Calculated properties

1. Zr4GeC2As in P-6m2, (11-20) surface, 8.4 Å film: HSE03 E_vac − E_F 3.49 eV
2. La4YAu5 in P4/mmm: SevenNet-0 (machine-learned potential) C44 10.52 GPa, isotropic Poisson ratio (VRH) 0.424, isotropic aggregate V_P 2.840 km/s, v_t (polycrystal) 1.032 km/s, Debye temperature from elastic constants 117.4 K
3. chalcopyrite CuAlS2, W_{Al} center, 1 in 8: DFT-r2SCAN total spin magnetic moment of the cell 1 μB, maximum atom-resolved spin moment 0.572 μB
4. Ti3Nb3GeSi2 in P-62m: DFT-r2SCAN calculated VBM–CBM gap 0.00 eV
5. Ti3WGe4Si4 in P2, Hf substituting for Ti (next to 6 Ge, 4 Si, 2 Ti and 2 W), 1 in 6: DFT-PBEsol substitutional energy 0.20 eV
6. ordered Ba2Sn0.25Ge0.75P2 in P1: DFT-HSE06 (remark: doubtful: it includes the strain energy of another functional's geometry) energy relative to the composition-weighted average of Ba2GeP2 and Ba2SnP2 in their P21/c forms 4.049 meV per atom
7. MgSc3Ni8 in Cm, Co substituting for Ni (site 1 of 4), 1 in 24: DFT-HSE06 (remark: doubtful) total spin magnetic moment of the cell 5.617 μB
8. MgLa3Al, (001) surface slab, about 11 Å thick ({110} on the underlying tetragonal axes), with Lu for the outermost La: DFT-PBEsol density of electronic states g(E) within roughly 0.2 eV on either side of the Fermi level 1.073 states/eV per atom
9. Ba2Ir3O9 in I23: DFT (LDA) density of electronic states g(E) within roughly 0.4 eV on either side of the Fermi level 0.547 states/eV per atom
10. TlIn4I5 in C2/m, Cd_{In} center (site 2 of 2), 1 in 12: DD-r²SCANH (remark: doubtful) calculated widest band gap in the vicinity of the Fermi level 1.172 eV
11. ZrSe2 in R-3m, sheet, 3 layers: HSE06+D3 (remark: doubtful) electron effective mass 0.37 m_0
12. Mg2PdBi in P4/mmm, (110) surface, 4.6 Å film: DFT (LDA) (remark: doubtful: it includes the strain energy of another functional's geometry) surface energy 0.84 J m⁻²
13. VCr in Cmmm, (010) surface, 6.2 Å film: PET-MAD-S 1.6 (machine-learned potential) surface energy 3.20 J m⁻²
14. BaGaAl in P-6m2, (11-20) surface, 13.3 Å film: vdW-DF-C09 (remark: doubtful: it includes the strain energy of another functional's geometry) surface energy 1.07 J m⁻²
15. MgPbS2 in R-3m: DFT-PBEsol min. optical phonon freq. at Γ (imag. as negative) 84.54 cm-1
16. La4SbS3 in Pmmm: vdW-DF2 calculated VBM–CBM gap 0.00 eV
17. Sc2LiAgSe4 in Ima2: DFT-r2SCAN hole conductivity effective mass (directional harmonic mean) 0.592 m_0, energy relative to the composition-weighted average of ScAgSe2 and ScLiSe2 in their P-421m forms 0.167 meV per atom
18. K2Na2Ag2SbBi in Pm: DFT-r2SCAN energy relative to the composition-weighted average of Na4Ag2SbBi and K4Ag2SbBi in their Amm2 forms 27.60 meV per atom
19. 1T-ZrTe2 in P-3m1, Sb substituting for Zr, 1 in 9: rev-vdW-DF2 density of electronic states g(E) within roughly 0.4 eV on either side of the Fermi level 0.333 states/eV per atom
20. La3Al3Si in Imm2: HSE12+SOC density of electronic states g(E) within roughly 0.2 eV on either side of the Fermi level 0.482 states/eV per atom
21. Zn2In2S5 in R3m, Cd_{Zn} center (site 1 of 2), 1 in 8: r²SCAN+D3(BJ) substitutional energy 0.38 eV
22. MgZn5S2Se4 in Cm, neutral Mg_{Zn} center (site 5 of 5), 24-atom cell: LAK calculated widest band gap in the vicinity of the Fermi level 2.699 eV, calculated HOMO-LUMO gap 2.699 eV
23. Ti3Ni2Au3 in P-62m, Hf_{Ti} center, 1 in 9: PET-OMAD-S (machine-learned potential) substitutional energy -0.24 eV
24. IrPd5 in P-6m2: DFT-PBEsol density of electronic states g(E) within roughly 0.4 eV on either side of the Fermi level 1.723 states/eV per atom
25. Sn2SiSe2S2 in Cm: AM05 (remark: doubtful: it includes the strain energy of another functional's geometry) enthalpy of formation -0.43 eV per atom
26. HfZr5N3 in Cmmm, neutral V_{Zr} center (site 3 of 4), 36-atom cell, from the pure elements: vdW-DF2 (remark: doubtful: it includes the strain energy of another functional's geometry) energy of formation 2.75 eV
27. Na2ZnSi2O6 in Fdd2, Se_{O} center (site 2 of 3), 1 in 24: DFT-r2SCAN length of lattice vector a 7.204 Å, unit-cell parameter b 21.69 Å, unit-cell edge length c 7.514 Å, d_avg (doped site to nearest atom) 2.187 Å, relative variation of the volume per atom 4.388 %
28. USi3 in Pm-3m: LDA+SOC calculated VBM–CBM gap 0.00 eV [measured: band gap 0 eV (cubic, metallic, no gap)]
29. In3SbTe2 in P-3m1, Se substituting for Te, 1 in 8: HISS density of electronic states g(E) within roughly 0.4 eV on either side of the Fermi level 0.259 states/eV per atom
30. Cs2BeO2 in C2/m: DFT-PBEsol enthalpy of formation -1.86 eV per atom
31. SrMg2Pt in Cmcm, (001) surface, 16.2 Å film: vdW-DF-C09 E_vac − E_F 2.57 eV
32. Ra2YOsO6 in Fm-3m, S substituting for O, 1 in 18: DFT-r2SCAN (remark: not the ground state) total spin magnetic moment of the cell 9 μB, maximum atom-resolved spin moment 1.618 μB